Simulation summary

## Hf0.5Zr0.5O2:Al (Pca2₁, 6.25% cation-site substitution, 1.56% of O sites vacant for charge balance), epitaxially strained to the (111) plane of the polar phase at +3% biaxial strain, in its own lowest-energy orientation, single Hf15Zr15Al2O63 SQS
r2SCAN results
remark: not checked against measurements; the best-oriented polar phase is strongly distorted
pseudocubic lattice parameter, shortest axis: 5.093 Å
intermediate pseudocubic lattice constant: 5.137 Å
max(apc, bpc, cpc): 5.263 Å

## Pbcn-phase Hf0.5Zr0.5O2 with Lu and Ta substituting 12.5% and 12.5% of the cations, respectively, zero external stress, random alloy modelled by one Hf12Zr12Lu4Ta4O64 SQS
r²SCAN+rVV10 results
remark: not checked against measurements
pseudocubic lattice parameter, shortest axis: 4.944 Å
intermediate pseudocubic lattice constant: 5.214 Å
max(apc, bpc, cpc): 5.709 Å